{"compound": "amorphous Ga50Ge30W20 oxide", "method": "r²SCAN with HSE06's shift", "remark": "a learned potential made the glass", "calculated optical band gap Eg from the Tauc plot [eV]": 4.41, "n at 633 nm": 1.829}
{"compound": "Si₀.₉₃B₀.₀₇O₀.₇₁₂N₀.₈₃₆ glass", "method": "r²SCAN with HSE06's shift", "remark": "a learned potential made the glass", "calculated optical band gap Eg from the Tauc plot [eV]": 4.63, "n at 633 nm": 1.764}
{"compound": "(Ta₂O₅)₀.₇₄(Bi₂O₃)₀.₂₆ glass", "method": "r²SCAN with HSE06's shift", "remark": "a learned potential made the glass", "calculated optical band gap Eg from the Tauc plot [eV]": 4.28, "n at 633 nm": 2.220}
{"compound": "Ge₅₀Sb₂₀Se₃₀ glass (at.%)", "method": "r²SCAN with HSE06's shift", "remark": "a learned potential made the glass; this method failed a lab check: Tauc gap, between like materials", "calculated optical band gap Eg from the Tauc plot [eV]": 0.413}
{"compound": "Ge₁₈Si₆Te₃₂S₄₄ glass", "method": "r²SCAN with HSE06's shift", "remark": "a learned potential made the glass; this method failed a lab check: Tauc gap, between like materials", "calculated optical band gap Eg from the Tauc plot [eV]": 0.901}
{"compound": "(SiO₂)₀.₇₅₈(Ga₂O₃)₀.₂₄₂ glass", "method": "r²SCAN with HSE06's shift", "remark": "a learned potential made the glass", "calculated optical band gap Eg from the Tauc plot [eV]": 4.70, "n at 633 nm": 1.574}
{"compound": "amorphous Si25Te50Se25", "method": "r²SCAN with HSE06's shift", "remark": "a learned potential made the glass; this method failed a lab check: Tauc gap, between like materials", "calculated optical band gap Eg from the Tauc plot [eV]": 1.00}
{"compound": "(SiO₂)₀.₈₈₉(B₂O₃)₀.₁₁₁ glass", "method": "r²SCAN with HSE06's shift", "remark": "a learned potential made the glass", "calculated optical band gap Eg from the Tauc plot [eV]": 8.20, "n at 633 nm": 1.464}
{"compound": "(ZrO₂)₀.₇₀₁(La₂O₃)₀.₁₉₅(Nb₂O₅)₀.₁₀₄ glass", "method": "r²SCAN with HSE06's shift", "remark": "a learned potential made the glass", "calculated optical band gap Eg from the Tauc plot [eV]": 4.63, "n at 633 nm": 2.132}
{"compound": "Si₁₈Sb₂₆Te₅₆ glass", "method": "r²SCAN with HSE06's shift", "remark": "a learned potential made the glass; this method failed a lab check: Tauc gap, between like materials", "calculated optical band gap Eg from the Tauc plot [eV]": 0.922}
{"compound": "As₂₂Te₄₉S₂₉ glass", "method": "r²SCAN with HSE06's shift", "remark": "a learned potential made the glass; this method failed a lab check: Tauc gap, between like materials", "calculated optical band gap Eg from the Tauc plot [eV]": 0.862}
{"compound": "(ZnO)₀.₆₀₅(In₂O₃)₀.₁₆₃(WO₃)₀.₂₃₃ glass", "method": "r²SCAN with HSE06's shift", "remark": "a learned potential made the glass", "calculated optical band gap Eg from the Tauc plot [eV]": 3.25, "n at 633 nm": 2.073}